Simulation summary

Crystal  Space group  System  Functional  Remark  Result
Nb2PtAl3 intermetallic  #156  -  vdW-DF-cx  doubtful: it includes the strain energy of another functional's geometry  enthalpy of formation -0.2 eV/atom
Cd2Zn3SSe4  R3m  -4.5% biaxial strain in the (11-20) plane  DFT-PBEsol  -  calculated band-gap energy 0.7 eV
Ti3Mg2  R-3m  -  EAM (force field)  -  elastic stiffness c44 22.28 GPa; ν (Hill average) 0.407; polycrystalline longitudinal elastic wave velocity vl 6.447 km/s; vt (polycrystal) 2.554 km/s; ΘD (elastic) 320.8 K
NaIn3 intermetallic  #139  -  hybrid DFT (HSE06)  -  min. optical phonon freq. at Γ (imag. as negative) 69.86 cm-1
CoCu5 intermetallic  #123  fixed CoPt5 cell  DFT-PBEsol  -  electronic DOS in a window of about ±0.2 eV centered on the Fermi energy 0.739 states/eV per atom; spin polarisation in the vicinity of the Fermi level -51.59 %; largest local magnetic moment (spin contribution) 1.865 Bohr magnetons
CsGdS2 (cesium gadolinium sulfide)  #194  -  PET-OMat-S (machine-learned potential)  without LO-TO splitting  highest Γ-point phonon frequency 268 cm-1
indium niobate  #30  -  r2SCAN+D3(BJ)+SOC  -  calculated band-gap energy 3.8 eV
RuPt2NiAl4 intermetallic  #65  -  DFT-PBEsol  -  calculated band-gap energy 0.0 eV